First-principles data

gaseous RuBr2(CO)2, name: dibromodicarbonylruthenium by ωB97X-D3(BJ) -> ZPE correction 0.523 eV, lowest harmonic vibrational frequency 53 cm^-1, highest ν_harm 2204 cm^-1
clean Mo(110), F atom (in C4F4; bonded to C, and to Mo of the surface; one of 2 alike) of reacted hexafluorobutadiene (split into C4F4 (on Mo) and 2 × F (on Mo)), coverage = 0.89/nm2 by r2SCAN ΔSCF on r2SCAN+rVV10 geometries (remark: its lab check passed, but had no case like this; other products may be lower) -> BE(F 1s) relative to the Fermi edge with single-line experimental calibration 685.24 eV
gaseous W(NtBu)2(NMe2)⁻, anion of: bis(tert-butylimido)(dimethylamido)tungsten by ωB97M-V//ωB97X-D3(BJ) -> multiplicity of the electronic ground state 1
antipolar Pbca phase of Hf0.5Zr0.5O2 with 6.25% Ti substitution on the cation sublattice, in-plane lattice fixed to the polar phase's (111) plane at -3% biaxial strain, most stable orientation of this phase, one Hf15Zr15Ti2O64 special quasirandom structure by HSE06 on r2SCAN+rVV10 geometries (remark: not checked against measurements) -> calculated bandgap energy (counting any defect levels) 4.81 eV
rhodium–lead neutral-atom pair in isolation, state: lowest found, energy reference: free atoms by scalar-relativistic MP2 (remark: not checked against measurements; lacks spin-orbit coupling, which matters here; less sure, as one determinant describes the pair poorly) -> pair interaction energy at an interatomic distance of 2.4 Å -2.813 eV
hydrogen–tellurium neutral-atom pair in isolation, lowest electronic state found, classical scattering, repulsive part of the potential, vs. center-of-mass energy by scalar-relativistic MP2 (remark: not checked against measurements) -> momentum-transfer cross section at 100 eV 1.20 Å², momentum-transfer cross section at 300 eV 0.559 Å², momentum-transfer cross section at 1000 eV 0.207 Å², momentum-transfer cross section at 3000 eV 0.0668 Å²
amorphous SiOCN with 11% H (modelled as Si40O40N18C10H14), reaction Si-N + H2 → Si-H + H-N of one molecule with one Si-N bond, at one 1.71 Å bond picked as typical, with the attacked Si bonded to 1 O and 3 N, and the leaving N to 3 Si at angles of 117° and 135° to the bond by r2SCAN+rVV10 (remark: the glass is a bond-switching model; the attacked bond doesn't fully break) -> reaction-energy zero-point correction ΔZPE (free gas and pristine glass as reference) 0.32 eV
AlMe2Cl adsorbed on AlN(0001), with three F for every four top Al atoms, non-dissociative adsorption, θ = 1.00 nm⁻² by RPBE-D3//r2SCAN+rVV10 (remark: not checked against measurements; the slab has an unscreened polarization field; counts from the monomer, though the vapour can be largely dimers; at best metastable, as a reacted form is lower in r2SCAN+rVV10; a bond of the surface opens) -> E_ads (negative for stable adsorption) -2.81 eV
a-InGaZnO4 cooled at a rate of 270 × 10¹² K/s, O atom (bonded to 1 Ga and 2 Zn at 1.83 to 2.02 Å), quenched structure 7, no defects by LAK on r2SCAN geometries (remark: such values missed their lab check; a learned potential made the glass) -> ¹⁷O quadrupole coupling constant (C_Q) 4.21 MHz
GaP [F-43m], Be replacing Ga at a full screw dislocation, Burgers vector 1/2⟨110⟩, line along ⟨110⟩, core structure: glide set, reconstructed with a double period, one defect per 15.4 Å of line by r²SCAN (remark: not checked against measurements) -> +1/-1 charge-state transition energy at the dislocation core, referenced to the bulk valence band edge 0.61 eV
selenium–rubidium neutral-atom pair in isolation, lowest electronic state found, unrestricted calculation by scalar-relativistic r2SCAN -> ⟨S²⟩ at 2.2 Å 0.76, ⟨S²⟩ at 2.4 Å 0.76
single Mo adatom on 1 ML pseudomorphic Rh/Cu(111) by r2SCAN+rVV10 (remark: not checked against measurements; the program warned about an electronic state; the slab's magnetism may be an artefact; the added element's arrangement is assumed) -> lowest hopping diffusion barrier 0.297 eV
bare α-MoO3(010) by r2SCAN+rVV10 (remark: a thin slab's edges, which may be those of its other face) -> valence band edge position vs. vacuum -8.90 eV, vacuum-aligned conduction band minimum -6.58 eV
amorphous ternary oxide containing indium and gallium in a mole ratio of 1 to 2, O atom (bonded to 3 Ga at 1.84 to 2.03 Å), quenched structure 1, no defects by HSE06 on r2SCAN geometries (remark: such values missed their lab check; a learned potential made the glass) -> ¹⁷O quadrupole coupling constant (C_Q) 6.29 MHz
TaCl5 adsorption on Si(100)-2×1 with a single H on each atom of every dimer, non-dissociative adsorption, θ = 0.85 nm⁻² by r2SCAN+rVV10 (remark: not checked against measurements) -> E_ads (negative for stable adsorption) -0.75 eV
surface reaction SiHF3* → SiF3* + H* on the Si-terminated MnP-type RhSi(011) surface (axes b < a < c) by RPBE//rev-vdW-DF2 (remark: the saddle is mainly another motion than the bond's breaking; the reactant is unbound in this method, so this means little) -> reaction barrier measured from the adsorbed reactant 0.19 eV
scandium–titanium neutral-atom pair in isolation, lowest state found, head-on (180° c.m. scattering), c.m. energies by scalar-relativistic Hartree-Fock (remark: not checked against measurements) -> minimum interatomic separation R_min in a collision at 10 eV 1.562 angstrom, minimum interatomic separation R_min in a collision at 30 eV 1.247 angstrom, minimum interatomic separation R_min in a collision at 100 eV 0.944 angstrom, minimum interatomic separation R_min in a collision at 300 eV 0.708 angstrom, minimum interatomic separation R_min in a collision at 1000 eV 0.487 angstrom, minimum interatomic separation R_min in a collision at 3000 eV 0.3251 angstrom
one Cu adatom on the clean monoclinic HfO2(-111) surface by HSE06+D3(BJ)//r2SCAN+rVV10 (remark: the same calculation in r2SCAN+rVV10 missed its lab check on metal adatoms) -> adatom adsorption energy, E_ads = E(slab+atom) − E(slab) − E(atom) -1.291 eV
Ni3Bi2S2 [C2/m], r2SCAN structure, axes c < b < a by HSE06 + Boltzmann transport with a constant mean free path (remark: the same calculation in r2SCAN missed its lab check) -> 295 K ordinary Hall coeff. (low field, avg. over directions, − for electrons, + for holes) 1.53 ×10⁻¹⁰ m³/C
non-crystalline In–Ga–Zn oxide with [In]:[Ga]:[Zn] = 5:1:6, O atom (neighbours Zn at 1.96 Å (which has 4 O), Ga at 1.99 Å (3 O), Zn at 2.00 Å (4 O), Zn at 2.09 Å (4 O); 3.05 Å from the defect) at an O vacancy (charge 0; the missing O was bonded to 1 In, 1 Ga and 1 Zn; nearest metals Ga at 1.5 Å, Zn at 1.7 Å, In at 2.4 Å, Zn at 3.2 Å and In at 3.7 Å) by LAK with a full core hole on r2SCAN geometries (remark: such values missed their lab check; a learned potential made the glass) -> O K-edge absorption onset shift relative to the same atom without the defect -0.45 eV, defect-induced shift of the same atom's O K-edge absorption centroid -0.09 eV
gas-phase ligand exchange between RuOF4 and SiH3N(CH3)2 to form RuO(N(CH3)2)F3 and SiH3F by transition-state theory with Eckart tunneling on ωB97M-V//ωB97X-D3(BJ) (remark: not checked against measurements; in ωB97M-V at 300 °C it's limited by collisions, so only an upper bound; overstated, as the saddle lies below the reactants) -> log10 of the reaction efficiency k/k_coll at 100 °C in the high-pressure limit 0.0, log10 of the reaction efficiency k/k_coll at 200 °C in the high-pressure limit 0.0, log10 of the reaction efficiency k/k_coll at 300 °C in the high-pressure limit 0.0, log10 of the reaction efficiency k/k_coll at 400 °C in the high-pressure limit -0.1
tetragonal TiBaO3, O-site N (N_{O}), substituting at Wyckoff site 2c with 2 Ti around it at a mean 1.99 Å, best-case growth environment for doping, N at -1.03 eV and O at -4.11 eV versus their elemental reservoirs by r2SCAN with HSE06 band edges (remark: the perfect host is probably unstable at 0 K; an unsure finite-size correction; not checked against measurements) -> ΔE_f(q = +5) with the Fermi energy at the VBM -3.30 eV
cadmium–rhenium neutral-atom pair in isolation, lowest electronic state found, unrestricted calculation by scalar-relativistic LDA (remark: unlike r2SCAN's) -> N_α − N_β at R = 0.7 Å 1, N_α − N_β at R = 0.8 Å 1, N_α − N_β at R = 2 Å 3
InO⁺ (weakly bound adduct) + O + 2e⁻ channel in electron-impact ionization of gas-phase InO2 by r2SCAN-D4//ωB97X-D3(BJ) (remark: not checked against measurements) -> thermochemical threshold at 0 K 11.90 eV
dried amorphous SiO2, with strained, exposed Si and 1.4 free OH per nm², reaction O-H* + SiMe3(NMe2) → O-SiMe3* + HNMe2 (first ligand exchange), 1.45 nm² surface cell by HSE06-D3(BJ)//r2SCAN+rVV10 (remark: r2SCAN+rVV10 missed its lab check on barriers; a more strongly bound state lies off this path; one patch of a glass that a learned potential made) -> activation barrier relative to the adsorbed state 0.64 eV, E_a,overall incl. desorption (largest energy increase from any state to a later one) 0.64 eV
Li2Ca2Ta3O10 [I4/mmm], r2SCAN structure by r2SCAN with spin–orbit coupling -> resistivity–mean free path product for transport along a, constant-λ approximation 28.6 ×10⁻¹⁶ Ω m², resistivity–mean free path product for transport along c, constant-λ approximation 1460 ×10⁻¹⁶ Ω m², ρλ product (constant mean free path, from the direction-averaged conductivity) 42.5 ×10⁻¹⁶ Ω m²
pseudomorphic platinum monolayer on tungsten (110) by r2SCAN+rVV10 (remark: the added element's arrangement is assumed) -> d-band center ε_d (top-layer Pt, vs. E_F) -2.97 eV
MnP-type NiSi (110) twin boundary with P in place of Ni, 1.47 solute atoms/nm² by RPBE (remark: not checked against measurements) -> lowest segregation energy relative to the same kind of site in bulk NiSi (negative if bound) -0.50 eV
wurtzite ZnO, Li interstitial defect paired with Zn-site Mg (Li_{i}–Mg_{Zn}), charge +1, atom: Li with 3 O at 1.92 to 1.93 Å and 6 Zn at 2.39 to 2.48 Å, part of the defect by HSE06 ΔSCF on r2SCAN geometries (remark: such values missed their lab check, which had only other elements) -> Li 1s binding energy minus that of lithium substituting for zinc in charge state -1 2.71 eV
amorphous Al2O3 film surface with an areal OH density of 7.2/nm², reaction Ru(tmm)(CO)3 → Ru(tmm)(CO)2* + CO (Ru(tmm)(CO)3 = tricarbonyl(trimethylenemethane)ruthenium) at a full inhibitor layer of acetic acid (bound by AcOH + OH* → C2H3O2* + H2O; 5.4 per nm²), less one molecule per cell,, 1.11 nm² periodic slab, gas held at 10 Pa by transition-state theory on r2SCAN+rVV10 (remark: not checked against measurements; from a constrained structure, not a true saddle; one patch of a glass that a learned potential made; the reference layer relaxed to a lower form; the slab has a lower form; with estimated vibrations) -> log10 A (s⁻¹), reaction from the adsorbed state, 250 °C 13.4, lg(k/s⁻¹) for the reaction starting from the adsorbed state, 250 °C -18.2
the gas-phase dissociative ionization e⁻ + Ta(NtBu)Cl3 → TaCl3⁺ + NtBu + 2 e⁻ by ωB97M-V//ωB97X-D3(BJ) (remark: not checked against measurements) -> thermochemical threshold at 0 K 13.74 eV
bixbyite In2O3, In-site Zr (Zr_{In}), most stable configuration of each charge state by r²SCAN (remark: not checked against measurements) -> relaxation volume ΔV_rel of the +1 charge state, Fermi energy at the valence band edge -0.3 Å³, relaxation volume in charge state +1 with the Fermi level at the conduction band minimum 5.1 Å³, lower bound over defect orientations of the formation energy change per unit tensile biaxial strain in the (001) plane, charge +1, Fermi level at VBM -5 meV/%, largest (most positive) strain derivative of the formation energy among defect orientations, (001) biaxial tension, charge state +1, Fermi level at the valence band maximum 9 meV/%, lowest slope of formation energy vs. tensile strain among defect orientations, uniaxial stress along [110], charge +1, Fermi level at the valence band maximum -5 meV/%, max ∂E_form/∂ε for [110] uniaxial stress, tension positive, maximum taken over orientations, charge state q = +1, ε_F = VBM 9 meV/%